Formula; Space group; Case; Functional; Remark; Result; observed
titanium nitride (TiN); -; -; DFT (LDA); -; incompressibility 322 GPa; bulk modulus 292 GPa
K₂ClBr; P4mm; -; DFT-PBE; -; heat of formation -1.84 eV atom⁻¹; -
InGa₂As₂Sb; P3m1; -; PBE+D3(BJ); doubtful: it includes the strain energy of another functional's geometry; heat of formation -0.17 eV atom⁻¹; -
MnCoS; F4̄3m; at 6 GPa; DFT-PBEsol; -; "density of states within about 0.2 eV of the Fermi energy 0.581 states/eV per atom; average band velocity magnitude at EF 2.635 10⁵ m/s; near-EF spin polarization 99.93 %; largest local magnetic moment (spin contribution) 3.065 Bohr magnetons"; -